[PBEsol ΔSCF on r²SCAN+rVV10 geometries] hydroxyl-covered α-Al2O3(0001) bearing 5.1 bridging and 5.1 terminal OH per nm², Hf atom (in C9H24HfN3; bonded to 3 N, and to O of the surface) of the adsorbed product of the step O-H* + Hf(NEtMe)4 → O-Hf(NEtMe)3* + HNEtMe, coverage 0.73 per nm² (remark: its lab check passed, but had no case like this; its calibration, in a metal, may not carry over; the product may have lower forms; less sure for a transition metal in a compound): Hf 4f7/2 BE (vs. E_vac of the adsorbate-free surface, one-point calibration to experiment) = 19.60 eV
[ωB97M-V/SMD//B3LYP-D4] third intermediate in the aqueous cleavage of the Si-N bond of Si(NH2)2(OH)-NHSiH3 (a cluster model of silicon nitride) by water, 4 further explicit waters, in pure water, associative path; at this point: adduct: Wiberg bond index (WBI) for the Si-N bond to the departing group = 0.38, IAO net charge q(Si) of the central atom = 1.78 e, IAO charge on the leaving N = -0.94 e
[ωB97M-V//ωB97X-D3(BJ)] gas-phase dissociation P(NH2)(NHtBu)2⁺ → P(NHtBu)2 + NH2⁺ (remark: not checked against measurements): energy of dissociation at 0 K = 7.73 eV
[GGA-PBEsol] α-cristobalite SiO2(101) with 4.9 single silanols per nm², band of the O-C stretch of CH2 bonded to C and O (mixed with the bend of OH bonded to Si; the higher in wavenumber of 2 such; one mode per cell) at the reacting site after the step O-HfCl3* + glycol → O-HfCl2(OCH2CH2OH)* + HCl (earlier: HfCl4 binds at O-H and loses Cl as HCl), 1.6 nm² cell (remark: such values missed their lab check in r2SCAN+rVV10; another conformer than in r2SCAN+rVV10; the product may have lower forms): band position (harmonic approximation) = 1099 cm-1
[r²SCAN+rVV10] acetic acid adsorbed on GaN(10-10), with one OH on each top Ga and one H on each top N, coverage 1.01 per nm², intact: net atoms-in-molecules (Bader) charge on the adsorbate = -0.05 e, ΔE_vac on adsorption = -0.19 eV
[LDA on r²SCAN+rVV10 geometries] m-ZrO2 (001) slab in vacuum (P21/c, 6 cation layers), 2×1 cell, bare, doped with 2 Gd for Zr and 1 O vacancy per 54 Å² cell, dopants in the outermost cation layer (remark: not checked against measurements): solution energy E_sol referenced to C-type Gd2O3 and monoclinic ZrO2 = -0.323 eV per Gd, E_vac offset change vs. undoped film (dopant-side face − far face) = -1.14 eV
[RPBE//rev-vdW-DF2] bond-breaking step HCOOH* → COOH* + hydrogen adatom on iridium (111) with a preadsorbed PF3 density of 2.9 nm⁻², 1.03 nm² cell: reaction barrier measured from the adsorbed reactant = 0.74 eV, E_TS − E(separately adsorbed products) = 1.38 eV, TS energy shift, covered minus clean surface, gas-referenced = 0.01 eV
[r²SCAN+rVV10] ZrO2 (polar orthorhombic Pca2₁) doped with Ca on 6.25% of the cation sublattice and charge-balanced by vacancies on 3.12% of O sites, clamped to the polar phase's (111) plane at 0% biaxial strain, in its own lowest orientation, one quasi-random Zr30Ca2O62 cell (remark: not checked against measurements; the best-oriented polar phase is strongly distorted): shortest edge length of the pseudo-cubic unit cell = 5.096 Å, intermediate axis length of the pseudocubic unit cell = 5.147 Å, longest pseudocubic lattice constant = 5.216 Å
[PBEsol on HSE06 geometries] hexagonal BN, nearest-neighbor B(N)–Be(B) pair, at the measured lattice, charge 0, spin 1/2, about Cs symmetry, nucleus: N with 3 B at 1.45 to 1.47 Å, 2.51 Å from the atom with the most spin, mean of 2 alike: ¹⁴N Fermi contact hyperfine constant = -0.15 MHz, ¹⁴N anisotropic hyperfine constant b (A∥ = a + 2b) = 1.02 MHz, atomic spin population (Voronoi partitioning) = 0.017 electrons
[finite-field PBEsol] β-phase Si3N4 (0001) surface with areal densities of 6.0 NH2/nm² and 6.0 NH/nm², those unreacted N-H bonds that were held in place (22 per cell) around the step N-MoCl4* + NH3 → N-MoCl3(NH2)* + HCl (earlier: MoCl5 binds at N-H and loses Cl as HCl; one surface proton had also moved), 1.5 nm² cell (remark: not checked against measurements; the product may have lower forms; each bond is taken as a local mode): total IR intensity of their stretching modes after the reaction step (electric field normal to the surface) = 235 km/mol
[DD-PBE0 on HSE06 geometries] HfSiO4 (I4_1/amd), nearest-neighbor Ti(Hf)–v(O) pair, charge +1, spin 1/2, about Cs symmetry, nucleus: O with 1 Si at 1.65 Å, 1 Hf at 2.19 Å and 1 Ti at 2.19 Å, 2.19 Å from the atom with the most spin: ¹⁷O isotropic hyperfine coupling constant = 5.34 MHz, axial component of the ¹⁷O hyperfine tensor, (A∥ − A_iso)/2 = -1.32 MHz, atomic spin population (Voronoi partitioning) = 0.018 electrons
[r²SCAN on r²SCAN+rVV10 geometries] clean (110) surface of molybdenum, intact adsorbed TiI4, coverage 0.89 per nm² (remark: partly dissociated, with a bond stretched by over 18%; at best metastable, as a reacted form is lower): electron work function (EWF) with adsorbate = 3.88 eV
[ωB97M-V/SMD//B3LYP-D4] wet-etch step in which aqueous F⁻ breaks the Si-O bond of the SiO2 cluster model SiF3-OSi(OH)3, 1 further explicit water, etchant at 1 mol/L, associative path (remark: this method missed its lab check; with so few waters the separated reactants lie too high, so the etchant seems too reactive): ΔE_elec of the product complex vs. separated reactants = -127.1 kJ mol⁻¹
[HSE] 4H-SiC (P6_3mc), nearest-neighbor Be(Si)–Ti(Si) pair, in its lowest form at each charge (remark: not checked against measurements): (-1/-2) charge transition level above the VBM at -1.5% hydrostatic volume change = 1.077 eV, (-1/-2) charge transition level above the VBM at +1.5% hydrostatic volume change = 1.094 eV, Fermi level above E_V at which the stable charge state changes between -1 and -2, with -2% biaxial strain in the (001) plane = 1.047 eV, Fermi level above E_V at which the stable charge state changes between -1 and -2, with +2% biaxial strain in the (001) plane = 0.988 eV, CTL (-1/-2) from the valence band edge at -1% strain, [100] uniaxial loading, most favourable orientation = 1.034 eV, CTL (-1/-2) from the valence band edge at +1% strain, [100] uniaxial loading, most favourable orientation = 1.044 eV
[ωB97X-D3(BJ)] gas-phase ligand exchange between InH2(CH3) and AlH3 to form InH3 and AlH2(CH3): 298 K reaction entropy at 1 bar = -0.8 J/(mol K), ZPE contribution to the enthalpy of reaction = -1.0 kJ mol⁻¹
[LC-ωPBE-D3(BJ)/SMD//B3LYP-D4] the aqueous cleavage of the Si-N bond of Si(NHSiH3)(OH)2-NHSiH3 (a cluster model of silicon nitride) by HF2⁻ with NH4⁺, 3 further explicit waters, etchant at 1 mol/L, its parts already together, associative path (remark: this method missed its lab check; the change with temperature is unreliable; ωB97M-V's Si-N barriers are far below those from measured etch rates): base-10 logarithm of the per-bond Eyring rate in s⁻¹ at 80 °C and a pre-associated etchant concentration of 1 mol L⁻¹ = 3.4
[PBEsol ΔSCF on r²SCAN geometries] ordered Hf0.5Zr0.5O2 (Pc), nearest-neighbor Mg(Hf)–W(Hf) pair, polar orthorhombic phase, Hf and Zr in alternate (001) planes, charge 0, atom: Mg with 7 O at 2.04 to 2.44 Å, part of the defect (remark: such values missed their lab check, which had only other elements; the frozen core may make Mg's shifts 10 to 20% too large): Mg 2p core-level binding energy shift relative to substitutional Mg on the Hf site in charge state -2 = 0.36 eV
[ωB97M-V/SMD//B3LYP-D4] peroxyacetic acid/HF oxidation of the Si-Si bond in the silicon cluster model SiH(SiH3)(OH)-SiH3, in water, 3 further explicit waters, etchant at 1 mol/L, its parts already together, multistep oxidation (remark: this method missed its lab check): Gibbs energy change ΔG for forming the prereaction complex from the separated reactants at 25 °C = 16.0 kJ mol⁻¹, relative Gibbs energy of TS1 (Si-O bond forming and H transfer, 25 °C, separated reactants taken as zero) = 58.4 kJ mol⁻¹, Gibbs energy of the addition intermediate at 25 °C measured from the isolated reactants = 54.1 kJ mol⁻¹, G_rel of TS2 (Si–O formation + Si–Si scission + O–O scission + H transfer, 25 °C, zero at isolated reactants) = 81.9 kJ mol⁻¹, free energy of the product complex with respect to the isolated reactants at 25 °C = -515.1 kJ mol⁻¹
[HSE] rhombohedral Bi2Te3, Li(Bi) center (remark: this charge state isn't settled): d_min(Li–Te), q = 0 = 2.88 Å, off-center distance of the Li dopant, charge state 0 = 0.48 Å, d_min(Li–Te), q = -2 = 2.93 Å, off-center distance of the Li dopant, charge state -2 = 0.05 Å
[PBEsol on r²SCAN+rVV10 geometries] a free-standing (101) film of 6 cation layers cut from anatase (I41/amd) TiO2, 2×1 cell, bare, doped with 1 Ge for Ti per 39 Å² cell, dopants in the middle layers (remark: not checked against measurements): solution energy (taking up rutile GeO2 and giving off rutile TiO2) = 0.327 eV per Ge, absolute change on doping in the vacuum-level difference between the two faces = 0.02 eV
[HSE] Zn_Al defect near the interface between amorphous Al2O3 and the amorphous InGaZnO4 beneath it, 5.0 Å into the amorphous Al2O3 from interface 1, at a site bonded to 5 O (remark: one site in one model; shallow levels aren't counted): stable charge state q at E_F = E_V (amorphous InGaZnO4) = 1 e, q(E_F = E_CBM), a-InGaZnO4 = -1 e
[r²SCAN] Cu (Fm-3m), decohesion at a (111) layer of tin atoms substituting for copper, 9.04 Sn per nm² or 1 per 2 primitive cells of the plane, neutral cell, cut between atomic planes 2.06 Å apart, with Sn on the relaxed surface after cleaving: workfunction (of the face with Sn) = 3.87 eV
[r²SCAN+rVV10 with HSE06 band edges] ordered In0.75Al0.25As (P-43m), Sr(In) center, an ordered alloy, in the growth that favours it most, with chemical potentials relative to the elements of -2.61 eV for Sr and -0.61 eV for In (remark: not checked against measurements): ΔE_f(q = +1) with the Fermi energy at the VBM = 2.42 eV, ΔE_f(q = 0) with the Fermi energy at the VBM = 2.40 eV, ΔE_f(q = -1) with the Fermi energy at the VBM = 2.79 eV, E_form (E_F at midgap) = 2.27 eV
[HSE06 on r²SCAN geometries] amorphous In-Ga-Zn-O (In:Ga:Zn = 5:1:3), In atom (bonded to 5 O at 2.04 to 2.26 Å), defect-free, quenched sample 5 (remark: such values missed their lab check, which had only other elements; a learned potential made the glass): quadrupole coupling constant C_Q of ¹¹⁵In = 357 MHz
[harmonic transition-state theory on rev-vdW-DF2] Si2Cl6* dissociation to 2 SiCl3* on the Si termination of TaSi2(10-12), precovered with 5.2 I per nm², 1.53 nm² cell (remark: this method missed its lab check on clean surfaces' barriers; only an estimate, as no saddle converged; may be too fast, as any rise to the separated fragments isn't counted): log10(k_1/s⁻¹), forward step, T = 200 °C = -9.0, log10(k_1/s⁻¹), forward step, T = 300 °C = -4.9, log10(k_1/s⁻¹), forward step, T = 400 °C = -2.0, base-10 logarithm of the reaction probability per incident gas molecule at 300 °C, if not blocked by the layer = -17.3
[a mean-field microkinetic model on rev-vdW-DF2 (worse than guessing on published processes)] thermal ALD of NiSi on Ni/Si-terminated NiSi(010) (axes b < a < c) from Ni(acac)2, then SiHCl3, then H2, doses: 10 Pa for 2 s then 100 Pa for 10 s then 100 Pa for 10 s, with 5 s purges, acac: acetylacetonate (remark: this model missed its lab check; the precursor already loosens a ligand as it lands; the model has no sink for the precursor's carbon, so any that stays limits growth; some by-products' volatility is assumed; saturation is unsure, as dense layers rebuild the surface; no growth of NiSi, with solid SiO2 favoured; that may be false, as this functional puts deposition too far uphill): net per-cycle Ni growth at 300 °C = 0.0065 atoms/nm², net per-cycle Si growth at 300 °C = 0.00 atoms/nm²
[r²SCAN] amorphous Ga-Zn oxide (Ga:Zn = 1:5), Zn atom (bonded to 4 O; 3.75 Å from the defect) at interstitial H (charge -1; as a hydroxyl; nearest metals Zn at 2.3 Å, Zn at 2.3 Å, Zn at 2.4 Å, Zn at 2.4 Å and Zn at 2.5 Å) (remark: such values missed their lab check; a learned potential made the glass; it may ionize in a larger cell; metals trap two of the electrons, and in HSE06 such forms are almost never as stable as charge +1; includes a lasting rearrangement of the glass; the sign means little, as η is near 1): ⁶⁷Zn quadrupole coupling constant (C_Q) = 8.9 MHz, asymmetry parameter of the nuclear quadrupole interaction = 0.96
[HSE06 on r²SCAN geometries] amorphous In2O3, O atom (bonded to 3 In at 2.00 to 2.10 Å), defect-free, quenched sample 7 (remark: such values missed their lab check; a learned potential made the glass): NQCC C_Q for ¹⁷O = 5.55 MHz
[r²SCAN] additional iridium atom in the amorphous Zn2SiO4 matrix, charge 0, mean over cells (remark: a learned potential made the glass; charge or spin leaves the guest in some cells): Q_Bader(Ir) at the initial minimum of the migration path = 0.39 e, net spin moment at the start of migration = 1 μ_B, d_NN(Ir) in the initial state of migration = 1.98 Å, lattice strain energy of the amorphous network before the migration jump = 3.09 eV
[PBEsol ΔSCF on r²SCAN geometries] monoclinic ZrO2 (P21/c), Nb on Zr's site next to Si on Zr's site, charge +1, atom: O with 1 Si at 1.69 Å and 3 Zr at 2.41 to 2.84 Å, 1.7 Å from the defect (remark: such values missed their lab check): O 1s core-level shift relative to the same site in the perfect crystal = 0.50 eV, O 1s XPS chemical shift vs. the mean of all oxygen sites in the defect-free crystal = 0.72 eV
[LDA on r²SCAN+rVV10 geometries] m-HfO2 (111) slab in vacuum (P21/c, 6 cation layers), bare, doped with 2 Y for Hf and 1 O vacancy per 49 Å² cell, dopants in the outermost cation layer (remark: not checked against measurements): dopant solution energy (bixbyite Y2O3 consumed, monoclinic HfO2 formed) = -0.257 eV per Y, E_vac offset change vs. undoped film (dopant-side face − far face) = -0.32 eV
[LAK ΔSCF on r²SCAN geometries] amorphous In-Ga-Zn-O (In:Ga:Zn = 2:1:3), O atom (neighbours Zn at 1.88 Å (which has 4 O), Zn at 1.90 Å (4 O), In at 2.15 Å (5 O); 3.49 Å from the defect) at an O vacancy holding one H (charge -1; as H on metal; the missing O was bonded to 3 In and 1 Zn; nearest metals In at 2.0 Å, Zn at 2.4 Å, In at 2.4 Å, In at 2.5 Å and Zn at 2.9 Å) (remark: not checked against measurements; a learned potential made the glass; metals trap two of the electrons, and in HSE06 such forms are almost never as stable as charge +1; includes a lasting rearrangement of the glass; without the cell's charged background, about 0.2 eV higher per unit of positive charge): O 1s core-level binding energy shift relative to the O average in the defect-free film = -0.41 eV